{"compound": "hafnium germanate (HfGeO4)", "space_group": "I-4m2", "method": "HSE06 hybrid DFT", "calculated minimum direct band gap [eV]": 5.174}
{"compound": "La2RuScO6", "space_group": "P4/mmm", "system": "at 3 GPa", "method": "LAK", "net magnetic moment μ [Bohr magnetons per atom]": 0.10}
{"compound": "W7Nb", "space_group": "P-4m2", "method": "PBEsol+SOC", "remark": "doubtful: it includes the strain energy of another functional's geometry", "formation enthalpy [eV atom⁻¹]": 0.09}
{"compound": "HfSTe", "space_group": "R3m", "method": "PET-OMAD-S (machine-learned potential)", "V/N [Å³ per atom]": 25.6}
{"compound": "ordered Sc0.5In0.5N", "space_group": "P4/mmm", "system": "under uniaxial strain of +1.5% in the [001] direction", "method": "PET-OMat-S+D3(BJ) (machine-learned potential)", "remark": "without LO-TO splitting", "highest Γ-point phonon frequency [cm^-1]": 492}
{"compound": "AgCoNbO4", "space_group": "P4_322", "method": "PBE+U", "formation enthalpy [eV atom⁻¹]": -1.90}
{"compound": "TaVO4", "space_group": "P-42_1m", "method": "DFT (PBEsol)", "V/N [Å³ per atom]": 10.8}
{"compound": "ordered Mo0.5W0.5Se2", "space_group": "P-3m1", "system": "under uniaxial strain of -1.2% in the [11-20] direction", "method": "PBE+D3(BJ)", "harmonic mean of the directional hole effective masses [m_0]": 0.968, "elastic strain energy [meV atom⁻¹]": 1.752, "axial stress under uniaxial loading (tensile positive) [GPa]": -2.321}